First-principles data

Task: estimate the r2SCAN+rVV10 with HSE06 band edges result for Pd (111) deposited on LiNbO3 (11−20) (lithium niobate type).
Answer: electron barrier height 1.37 eV

Task: estimate the r2SCAN+rVV10 with HSE06 band edges result for the Nb3Ge (110) [Pm-3n]/Ba3MgNb2O9 (11-20) [P-3m1] interface (remark: this method failed a lab check: a barrier's change between two metals on one substrate).
Answer: electron barrier height 0.151 eV and hole barrier height 4.11 eV

Task: estimate the r2SCAN+rVV10 with HSE06 band edges result for Cd (0001) deposited on SiO2 (110) (rutile structure).
Answer: electron barrier height 2.27 eV

Q: What does r2SCAN+rVV10 with HSE06 band edges give for the Mo3Si (111) [Pm-3n]/BaMg2P2 (0001) [P-3m1] interface (remark: this method failed a lab check: a barrier's change between two metals on one substrate)?
A: The electron barrier height is 0.344 eV and the hole barrier height is 1.41 eV.

Q: What does r2SCAN+rVV10 with HSE06 band edges give for Pm-3m Ni3Si(110) on P-3m1 La2O3(0001) (remark: this method failed a lab check: a barrier's change between two metals on one substrate)?
A: The electron barrier height is 1.91 eV and the hole barrier height is 3.36 eV.

Q: What does r2SCAN+rVV10 with HSE06 band edges give for the Pd (111) [Fm-3m]/MgB9N (0001) [R-3m] interface (remark: this method failed a lab check: a barrier's change between two metals on one substrate)?
A: The electron barrier height is 1.24 eV and the hole barrier height is 1.11 eV.

Task: estimate the r2SCAN+rVV10 with HSE06 band edges result for the Mo2C (101) [Pbcn]/ZrO2 (101) [P4_2/nmc] interface (remark: this method failed a lab check: a barrier's change between two metals on one substrate).
Answer: electron barrier height 1.91 eV and hole barrier height 3.78 eV

Task: estimate the r2SCAN+rVV10 with HSE06 band edges result for Fm-3m Ir(111) on Fm-3m Cs2ZrCl6(111) (remark: this method failed a lab check: a barrier's change between two metals on one substrate).
Answer: electron barrier height 1.52 eV and hole barrier height 3.41 eV

Q: What does r2SCAN+rVV10 with HSE06 band edges give for P63/mmc TaS2(0001) on Fd-3m Si(111) (remark: this method failed a lab check: a barrier's change between two metals on one substrate)?
A: The electron barrier height is 0.177 eV and the hole barrier height is 0.939 eV.

Task: estimate the r2SCAN+rVV10 with HSE06 band edges result for the HfN (100) [Fm-3m]/HfSiO4 (110) [I4_1/amd] interface (remark: this method failed a lab check: a barrier's change between two metals on one substrate).
Answer: electron barrier height 1.25 eV and hole barrier height 6.04 eV

Q: What does r2SCAN+rVV10 with HSE06 band edges give for the ZrB12 (110) [Fm-3m]/HfO2 (110) [Fm-3m] interface (remark: this method failed a lab check: a barrier's change between two metals on one substrate)?
A: The electron barrier height is 1.54 eV and the hole barrier height is 3.89 eV.

Task: estimate the r2SCAN+rVV10 with HSE06 band edges result for the Pt (110) [Fm-3m]/Ca3WO6 (010) [P2_1/c] interface (remark: this method failed a lab check: a barrier's change between two metals on one substrate).
Answer: electron barrier height 1.66 eV and hole barrier height 2.96 eV

Task: estimate the r2SCAN+rVV10 with HSE06 band edges result for Pd (111) deposited on YPO4 (100) (zircon type).
Answer: electron barrier height 4.27 eV

Q: What does r2SCAN+rVV10 with HSE06 band edges give for the ScRh3 (100) [Pm-3m]/NdS2 (100) [P2_1/c] interface (remark: this method failed a lab check: a barrier's change between two metals on one substrate; 4f levels left out)?
A: The electron barrier height is -0.264 eV and the hole barrier height is 1.28 eV.

Q: What does r2SCAN with HSE06 band edges give for a film of NiAs on CdZnTe2 (110) (remark: this method failed a lab check: a barrier's change between two contacts on one III–V crystal; this method failed a lab check: a barrier's change between two nitrides or other such compounds on Si or Ge)?
A: The electron barrier height is 0.736 eV and the hole barrier height is 0.741 eV.

Q: What does r2SCAN+rVV10 with HSE06 band edges give for a Re (10-10) contact to ML phosphorene (remark: the sheet didn't stay whole; this method failed a lab check: a barrier's change between two contacts, against spectra)?
A: The electron barrier height is 0.700 eV and the hole barrier height is 0.817 eV.